Mn2NbGa [P4/mmm]; DFT (r2SCAN); colour CIELAB (L*): 75; colour CIELAB (a*): 3; colour CIELAB (b*): -2; colour CIELAB (C*): 4
Hg3ZnSe4 [#121]; r2SCAN+rVV10; colour CIELAB (L*): 64; colour CIELAB (a*): -5; colour CIELAB (b*): -1; colour CIELAB (C*): 5
Ca2CuP2 [#12]; DFT (r2SCAN); colour CIELAB (L*): 67; colour CIELAB (a*): -2; colour CIELAB (b*): -2; colour CIELAB (C*): 3
Rh4Zn3Si [R-3m]; DFT (r2SCAN); colour CIELAB (L*): 76; colour CIELAB (a*): -1; colour CIELAB (b*): 0.00; colour CIELAB (C*): 1
YNiCuSn [#216]; DFT (r2SCAN); colour CIELAB (L*): 77; colour CIELAB (a*): 6; colour CIELAB (b*): 7; colour CIELAB (C*): 9
V5S4 [I4/m]; DFT (r2SCAN); colour CIELAB (L*): 75; colour CIELAB (a*): 1; colour CIELAB (b*): 1; colour CIELAB (C*): 2
NbRuSn [P-62m]; DFT (r2SCAN); colour CIELAB (L*): 80; colour CIELAB (a*): -1; colour CIELAB (b*): -1; colour CIELAB (C*): 1
Hf6CuAl2 [P-62m]; DFT (r2SCAN); colour CIELAB (L*): 80; colour CIELAB (a*): -2; colour CIELAB (b*): 2; colour CIELAB (C*): 3
LaAu2ZnSi [I-4m2]; DFT (r2SCAN); colour CIELAB (L*): 82; colour CIELAB (a*): -3; colour CIELAB (b*): 7; colour CIELAB (C*): 8
Ba2Bi4Sb [#139]; r2SCAN+rVV10; colour CIELAB (L*): 86; colour CIELAB (a*): 6; colour CIELAB (b*): 9; colour CIELAB (C*): 10
W3Fe [Cmmm]; DFT (r2SCAN); colour CIELAB (L*): 80; colour CIELAB (a*): 0.00; colour CIELAB (b*): 3; colour CIELAB (C*): 3
Ba4TiNb3O12 [Im-3m]; r2SCAN+U; colour CIELAB (L*): 19; colour CIELAB (a*): 19; colour CIELAB (b*): -27; colour CIELAB (C*): 33
Ac2IrTe [#166]; r2SCAN+rVV10; colour CIELAB (L*): 65; colour CIELAB (a*): 8; colour CIELAB (b*): -7; colour CIELAB (C*): 11
LaMgAg2Al [I-4m2]; DFT (r2SCAN); colour CIELAB (L*): 81; colour CIELAB (a*): 4; colour CIELAB (b*): 7; colour CIELAB (C*): 8
Pt2NiAl [#139]; DFT (r2SCAN); colour CIELAB (L*): 81; colour CIELAB (a*): -1; colour CIELAB (b*): 0.00; colour CIELAB (C*): 1
Ba4Sb2F [#139]; r2SCAN+rVV10; colour CIELAB (L*): 66; colour CIELAB (a*): -9; colour CIELAB (b*): 0.00; colour CIELAB (C*): 9